DFT results

Formula & System & Theory & Remark & Total-energy change from separated reactants to separated products [eV] \\
\hline
SiO$_{2}$ on pseudomorphic Si$_{0.75}$Ge$_{0.25}$(001) with the in-plane lattice constant of Si & Si dangling bond (backed by two Si and one Ge, a centre of the Pb family) near the interface, 0.9 Å into the Si0.75Ge0.25 from interface 1, total charge 0, reaction: Si• + H2 → Si-H + H & HSE06 hybrid DFT & one path at one site in one model; this method missed its lab check & 1.09 \\
•Ga≡N3 defect near the interface of Si$_{3}$N$_{4}$ on polar-face Al$_{0.25}$Ga$_{0.75}$N & 0.6 Å into the Al0.25Ga0.75N from interface 1, the metal face, (0001), of Al0.25Ga0.75N against Si3N4, total charge 0, reaction: Ga• + H2 → Ga-H + H & RPBE & one path at one site in one model; an end point may not be fully relaxed; not checked against measurements & 1.33 \\